Computed values

loss of one O atom from adsorbed HCO to the Ru(0001) surface, leaving CH* and O* / harmonic transition-state theory on rev-vdW-DF2 (remark: this method missed its lab check on barriers) / log10 of the rate constant of the forward reaction in s⁻¹ at 200 °C: 4.7 / log10 of the rate constant of the forward reaction in s⁻¹ at 300 °C: 6.1 / log10 of the rate constant of the forward reaction in s⁻¹ at 400 °C: 7.2 / log10 of the reverse rate constant in s⁻¹ at 300 °C, per site at unit coverages: -5.5